DFT results

r²SCAN+rVV10 gives Ag2In4Se7 [C2, #5] a bulk modulus of 38 GPa.

hybrid DFT (HSE06) gives BaIn2P2 [P6_3/mmc, #194] (carriers: electrons) an electron mass in HSE06, in the lightest direction of 0.16 mₑ, an electron mass in HSE06, in the heaviest direction of 0.19 mₑ, an assured density-of-states mass of the electrons in HSE06 of 0.11 mₑ, a complexity factor of the electrons in HSE06 of 0.9, an assured complexity factor of the electrons in HSE06 of 0.9 and a least vertical distance from the electrons' band to the next, near its edge, in HSE06 of 0.01 eV.

DFT (r2SCAN) gives YTaRu4SnGe [P4/mmm, #123] an energy above competing phases of 86 meV/atom and a cohesive energy of 5.99 eV/atom.

r²SCAN with the gap of HSE06, with independent particles gives ordered LaHf0.5Ti0.5O2N [P2_1, #4] a film's extinction coefficient k at 532 nm of 0.00 and a film's refractive index n at 532 nm of 2.57.

r²SCAN+U+rVV10 gives CsNi2CoO6 [P-31m] a formation energy of -1.1 eV/atom.

r²SCAN+rVV10 predicts that Ag3AuSb4Te4 [Pc] (temperature: 300) has a lattice thermal conductivity along c at 300 K by the Boltzmann equation in r2SCAN of 1.56 W/(m K).

Boltzmann equation in r²SCAN+U, with Rb's mass set to 204.4 gives CsRbTi4V6O24 [R-3] (temperature: 300, mass of: Rb, mass: 204.4) a mean lattice thermal conductivity at 300 K by the Boltzmann equation in r2SCAN+U, with one element's mass changed of 1.36 W/(m K), a lattice thermal conductivity in its best direction at 300 K by the Boltzmann equation in r2SCAN+U, with one element's mass changed of 1.44 W/(m K), a lattice thermal conductivity in its worst direction at 300 K by the Boltzmann equation in r2SCAN+U, with one element's mass changed of 1.32 W/(m K), a ratio of the best direction's lattice thermal conductivity to the worst's at 300 K by the Boltzmann equation in r2SCAN+U, with one element's mass changed of 1.09, a mean lattice thermal conductivity with one isotope of each element at 300 K by the Boltzmann equation in r2SCAN+U, with one element's mass changed of 1.36 W/(m K) and a mean width of the phonons, as a share of their frequency, at 300 K by the Boltzmann equation in r2SCAN+U, with one element's mass changed of 5.54 %.

hybrid DFT (HSE06) gives RbErSbF7 [Cmcm] (remark: 4f levels left out) a theoretical band gap of 6.0 eV.

DFT (r2SCAN) predicts that Tl2NiTiO6 (112) [P2_1/c, #14] has a surface energy of 1.1 J/m2.

r²SCAN's bands with HSE06's correction to the gap (with spin-orbit coupling) predicts that LiTiPtIn [F-43m, #216] (temperature: 600, carriers: holes, doping: 19) has a theoretical band gap with spin-orbit coupling of 1.33 eV.

DFT (r2SCAN) predicts that B20 RhSn has a density of 10.75 g/cm³, an energy above competing phases of 27 meV/atom, a cohesive energy of 4.81 eV/atom and a states at Fermi level of 0.22 per eV per atom.

r²SCAN+U gives InMoO4 [Cmmm] a free path beyond which half of the heat is carried at 300 K by the Boltzmann equation in r2SCAN+U of 20.4 nm and a share of the heat-carrying phonons' scattering that is by four-phonon collisions at 300 K by the Boltzmann equation in r2SCAN+U of 9.1 %.

DFT (r2SCAN) gives ScZr2N3 (001) [I4/mmm, #139] a surface energy of 1.5 J/m2.

DFT (r2SCAN) gives MoO3 [Pc, #7] a shear modulus of 32 GPa and a Young's modulus of 73 GPa.

DFT (PBEsol) gives Y6BeI12 [R-3, #148] a bulk modulus of 18 GPa.

r²SCAN+U gives LiCuO2 [P63/m] a Debye mean of the sound speeds of 1.89 km/s, a highest sound speed in any direction of 8.87 km/s, a lowest sound speed in any direction of 1.13 km/s, an acoustic impedance of a polycrystal of 13.1 MRayl and a least lattice thermal conductivity at 300 K by Cahill's model of 0.76 W/(m K).